Calculated properties

Within SCAN0, ordered Hg₀.₅Zn₀.₅Se (P4̄m2) (Pm site ordering, fraction of unlike pairs = 67%) (remark: doubtful: it includes the strain energy of another functional's geometry) is found to have a total energy with respect to the R3m-ordered phase of -14.59 meV per atom.